{"compound": "bond scission of adsorbed BH2Cl that gives BH2* and Cl* on molybdenum (321)", "method": "harmonic transition-state theory on rev-vdW-DF2", "remark": "this method missed its lab check on barriers", "log10 of the forward rate constant in s⁻¹ (200 °C)": 12.8, "log10 of the forward rate constant in s⁻¹ (300 °C)": 12.8, "log10 of the forward rate constant in s⁻¹ (400 °C)": 12.9, "log10 of the backward rate constant in s⁻¹ (300 °C, per site at unit coverages)": -1.4, "log10 of the reaction probability per collision from the gas (300 °C)": 0.0}
{"compound": "a 5-layer stack of WS2 in AbA BcB AbA BaB CbC stacking", "system": "sites lettered from the bottom, anions in capitals", "method": "r2SCAN+rVV10", "remark": "not checked against measurements", "mean electrostatic potential at layer 5's atoms minus layer 4's (from the bottom) [mV]": 46.9, "electron transfer upward from layer 4 to layer 5 [×10¹² cm⁻²]": -1.65}
{"compound": "c-Ge (Fd-3m) at a substitutional Tl doping level of 3.4×10²⁰ cm⁻³ (atomic fraction 0.781%)", "system": "periodic array of neutral dopants, at the undoped r2SCAN lattice, no spin-orbit coupling, conduction band edge taken at L", "method": "LAK on r2SCAN geometries", "remark": "not checked against measurements", "Fermi level below the valence band edge (undoped host with as many holes in rigid bands) [eV]": 0.209, "density of states at the Fermi level (undoped host with as many holes in rigid bands) [per eV per cm³]": 2.6e+21}
{"compound": "H at an interstitial site near the interface between (001)-oriented silicon and its SiO2 overlayer in model 2", "system": "0.1 Å into the Si from interface 2, bonded to 2 Si at charge +1, bonded to 1 Si at charge -1, Fermi level at the VBM of Si, against H2 molecules", "method": "HSE", "remark": "one site in one model; not checked against measurements", "formation energy (charge +1) [eV]": 0.28, "formation energy (charge 0) [eV]": 0.92, "formation energy (charge -1) [eV]": 2.10}
{"compound": "α-cristobalite SiO2(101) with 4.9 single silanols per nm²", "system": "ordered monolayer of the aminosilane C8H21NSi (O-H* + R-SiMe2(NMe2) → O-SiMe2R* + HNMe2, R = butyl), 2.45 molecules per nm², 2 per cell", "method": "r2SCAN+rVV10 on rev-vdW-DF2 geometries", "remark": "this kind of calculation missed its lab check; such changes were mostly too negative", "change in work function on coating (the step in the vacuum level, with no band bending) [eV]": -0.74}
{"compound": "aqueous oxidation of the Si-Si bond of Si(SiH3)F2-SiH3 (a cluster model of silicon) by peracetic acid with HF", "system": "3 further explicit waters, etchant at 1 mol/L, its parts already together, multistep oxidation", "method": "ωB97M-V/C-PCM//B3LYP-D4", "remark": "this method missed its lab check", "Gibbs energy of the reactant complex relative to the separated reactants (25 °C) [kJ/mol]": 21.0, "Gibbs energy of the first transition state relative to the separated reactants (Si-O forms and H transfer, 25 °C) [kJ/mol]": 42.3, "Gibbs energy of the intermediate relative to the separated reactants (adduct, 25 °C) [kJ/mol]": 46.4, "Gibbs energy of the second transition state relative to the separated reactants (Si-O forms, Si-Si breaks, O-O breaks and H transfer, 25 °C) [kJ/mol]": 68.4, "Gibbs energy of the product complex relative to the separated reactants (25 °C) [kJ/mol]": -535.3}
{"compound": "gas-phase dissociative electron attachment e⁻ + GaMe2(tBu) → GaMe2⁻ + tBu", "method": "PBE0-D3(BJ)//ωB97X-D3(BJ)", "remark": "not checked against measurements", "thermochemical threshold energy at 0 K [eV]": 1.66}
{"compound": "tetragonal palladium silver phosphide Pd5AgP", "space_group": "P4/mmm", "system": "averaged over orientations, single crystal with fully diffuse surfaces", "method": "r2SCAN + a Boltzmann size-effect model", "remark": "not checked against measurements; its bulk resistivity comes from a calculation that missed its lab check", "thin-film resistivity at 295 K (5 nm thick) [μΩ cm]": 21.8, "thin-film resistivity at 295 K (10 nm thick) [μΩ cm]": 15.9, "thin-film resistivity at 295 K (20 nm thick) [μΩ cm]": 12.7, "thin-film resistivity at 295 K (50 nm thick) [μΩ cm]": 10.6}
{"compound": "HF/H3PO4-induced Si–O scission in SiF3-OSiH3 (a cluster mimicking SiO2) in aqueous medium", "system": "3 further explicit waters, etchant at 1 mol/L, its parts already together, associative path", "method": "r2SCAN-D4/SMD//B3LYP-D4", "remark": "this method missed its lab check; the change with temperature is unreliable", "log10 of the Eyring rate per bond in s⁻¹ (80 °C, 1 mol/L of preassociated etchant)": 6.7, "log10 of the Eyring rate per bond in s⁻¹ (160 °C, 1 mol/L of preassociated etchant)": 6.1}
{"compound": "β-Si3N4(0001) surface with 6.0 NH2 and 6.0 NH groups per nm²", "system": "Cl atom (in Cl3H2NTa; bonded to Ta; one of 3 alike) of the adsorbed product of the step N-TaCl4* + NH3 → N-TaCl3(NH2)* + HCl (earlier: TaCl5 binds at N-H and loses Cl as HCl), coverage 0.67 per nm²", "method": "r2SCAN ΔSCF on r2SCAN+rVV10 geometries", "remark": "not checked against measurements; the product may have lower forms", "core-level Cl 2p3/2 binding-energy shift (relative to Cl bonded to Ta in gaseous TaCl5, the mean over its unlike such atoms) [eV]": -3.50, "initial-state part of the Cl 2p3/2 shift (relative to Cl bonded to Ta in gaseous TaCl5, the mean over its unlike such atoms) [eV]": -2.72, "final-state (screening) part of the Cl 2p3/2 shift (relative to Cl bonded to Ta in gaseous TaCl5, the mean over its unlike such atoms) [eV]": -0.78}
{"compound": "amorphous In-Ga-Zn oxide (In:Ga:Zn = 4:2:3)", "system": "Zn atom (bonded to 4 O; 2.40 Å from the defect) at interstitial H (charge +1; as a hydroxyl; nearest metals Zn at 2.4 Å, Zn at 2.5 Å, Zn at 2.6 Å, In at 2.8 Å and In at 3.6 Å)", "method": "r²SCAN", "remark": "such values missed their lab check; a learned potential made the glass; includes a lasting rearrangement of the glass", "quadrupole coupling C_Q of ⁶⁷Zn [MHz]": 22.6, "field-gradient asymmetry η": 0.64}
{"compound": "H2O2* on rutile TiO2(110) fluorinated with 5.2 on-top and 5.2 bridging F per nm²", "system": "coverage 0.87 per nm², intact", "method": "HSE06-D3//r2SCAN+rVV10", "remark": "not checked against measurements; depends on the slab's thickness; the surface is metastable, as it has a lower form", "adsorption energy (negative if bound) [eV]": -0.33}